First-principles data

When In3CrO6 in R-3 is calculated with HSE06, the calculated minimum direct band gap is 3.03 eV and the calculated band-gap energy (incl. SOC) is 2.99 eV.
We ran HSE06 on La2CdO4 in Fd-3m, #227 and found that its calculated minimum direct band gap is 3.63 eV.
When BiScTeO6 in P-31c is calculated with HSE06, the calculated minimum direct band gap is 3.45 eV.
When tristrontium tungstate in P21/c, #14 is calculated with r2SCANh, the calculated minimum direct band gap is 4.55 eV, the calculated band-gap energy (incl. SOC) is 4.31 eV, the ρ is 6.15 g/cm³ and the energy relative to competing phases is 6 meV atom⁻¹.